Task: estimate the PBEsol result for Zn<sub>2</sub>PBr (space group I-42d).
Answer: elastic stiffness coefficient c<sub>33</sub> 74.43 GPa, elastic stiffness coefficient c<sub>44</sub> 25.02 GPa, VRH Poisson's ratio 0.324, longitudinal wave speed c<sub>L</sub> in a polycrystal 4.090 km s⁻¹, polycrystalline transverse sound velocity 2.086 km s⁻¹ and Debye temperature from elastic wave velocities 245.1 K

Task: estimate the r2SCAN result for CuAlSe<sub>2</sub> (space group P4<sub>2</sub>/m).
Answer: elastic stiffness coefficient c<sub>33</sub> 54.15 GPa, elastic stiffness coefficient c<sub>44</sub> 3.49 GPa, VRH Poisson's ratio 0.279, longitudinal wave speed c<sub>L</sub> in a polycrystal 2.403 km s⁻¹, polycrystalline transverse sound velocity 1.330 km s⁻¹ and Debye temperature from elastic wave velocities 148.3 K

Task: estimate the PBEsol result for VMo<sub>5</sub>Ge<sub>2</sub> (space group P-4m2).
Answer: elastic stiffness coefficient c<sub>33</sub> 459.1 GPa, elastic stiffness coefficient c<sub>44</sub> 115.7 GPa, VRH Poisson's ratio 0.278, longitudinal wave speed c<sub>L</sub> in a polycrystal 6.603 km s⁻¹, polycrystalline transverse sound velocity 3.659 km s⁻¹ and Debye temperature from elastic wave velocities 498.0 K

Q: What does PBEsol give for Au<sub>5</sub>GeSb (space group P4/mmm)?
A: The elastic stiffness coefficient c<sub>33</sub> is 163.8 GPa, the elastic stiffness coefficient c<sub>44</sub> is 30.03 GPa, the VRH Poisson's ratio is 0.425, the longitudinal wave speed c<sub>L</sub> in a polycrystal is 3.175 km s⁻¹, the polycrystalline transverse sound velocity is 1.148 km s⁻¹ and the Debye temperature from elastic wave velocities is 145.6 K.

Q: What does PBEsol give for ordered CsCaAs<sub>0.5</sub>P<sub>0.5</sub> (space group P4mm)?
A: The elastic stiffness coefficient c<sub>33</sub> is 35.82 GPa, the elastic stiffness coefficient c<sub>44</sub> is 7.06 GPa, the VRH Poisson's ratio is 0.277, the longitudinal wave speed c<sub>L</sub> in a polycrystal is 3.281 km s⁻¹, the polycrystalline transverse sound velocity is 1.823 km s⁻¹ and the Debye temperature from elastic wave velocities is 185.3 K.

Task: estimate the PBEsol result for ordered Ta<sub>1.5</sub>Nb<sub>0.5</sub>Mo (space group P4/mmm).
Answer: elastic stiffness coefficient c<sub>33</sub> 328.1 GPa, elastic stiffness coefficient c<sub>44</sub> 55.22 GPa, VRH Poisson's ratio 0.368, longitudinal wave speed c<sub>L</sub> in a polycrystal 4.763 km s⁻¹, polycrystalline transverse sound velocity 2.175 km s⁻¹ and Debye temperature from elastic wave velocities 285.4 K

Task: estimate the PBEsol result for CaAgGa<sub>2</sub>Ge (space group I4mm).
Answer: elastic stiffness coefficient c<sub>33</sub> 137.7 GPa, elastic stiffness coefficient c<sub>44</sub> 32.20 GPa, Drude ħω_p (rms average over x, y and z) 4.801 eV, ħω_p,ab 5.662 eV, intraband plasma frequency ω<sub>p</sub> (E ∥ c) 2.249 eV and orientation-averaged ρλ product 20.21 10⁻¹⁶ Ω m²

Q: What does PBEsol give for Zr<sub>2</sub>NbB<sub>6</sub> (space group P6/mmm)?
A: The elastic stiffness coefficient c<sub>33</sub> is 435.2 GPa, the elastic stiffness coefficient c<sub>44</sub> is 255.4 GPa, the VRH Poisson's ratio is 0.167, the longitudinal wave speed c<sub>L</sub> in a polycrystal is 9.398 km s⁻¹, the polycrystalline transverse sound velocity is 5.941 km s⁻¹ and the Debye temperature from elastic wave velocities is 911.8 K.